Simulation summary

| compound | system | functional | remark | mean cation–anion bond length in cation layer 7 (numbered from the higher-vacuum-level side) [angstrom] | mean cation–anion bond length in cation layer 8 (numbered from the higher-vacuum-level side) [angstrom] |
|---|---|---|---|---|---|
| a free-standing (201) film of 8 cation layers cut from antipolar orthorhombic (Pbca) Hf0.5Zr0.5O2 | indexed on a 10.0 × 5.2 × 5.1 Å cell, Hf and Zr in alternate planes, with 6 H2O taken up on each face per 75 Å² cell | r2SCAN+rVV10 | not checked against measurements; some molecules are loosely bound and turn easily; sensitive to the arrangement of H | 2.143 | 2.115 |